Calculated properties

La3GdO4Cl4 [Pmm2] by r²SCAN -> ΔH_f -3.47 eV atom⁻¹
MgZn2BeTe4 [I-42m] by r²SCAN+rVV10 -> ΔH_f -0.62 eV atom⁻¹
Ti2Ni3Be [P63/mmc] by r²SCAN -> ΔH_f -0.41 eV atom⁻¹
Ta3Mn3C [I41md] by r²SCAN -> ΔH_f -0.32 eV atom⁻¹